Simulation summary

Formula, Symmetry, Theory, Result
La2Mn2Si2N, "C2/m, monoclinic", r²SCAN, Mn–N nearest-neighbor distance 1.93 Å; Mn–Si nearest-neighbor distance 2.52 Å; La–N nearest-neighbor distance 2.68 Å
Pb2V2O5(SeO3)2, "P-1, triclinic", r²SCAN, V–O nearest-neighbor distance 1.61 Å; Se–O nearest-neighbor distance 1.68 Å; Pb–O nearest-neighbor distance 2.38 Å
LaNi5As2, "Immm, orthorhombic", r²SCAN, Ni–As nearest-neighbor distance 2.25 Å; La–As nearest-neighbor distance 3.06 Å
MnRh14Zn, Amm2, r²SCAN, Mn–Rh nearest-neighbor distance 2.67 Å; distance between nearest rhodium atoms 2.67 Å; Rh–Zn nearest-neighbor distance 2.67 Å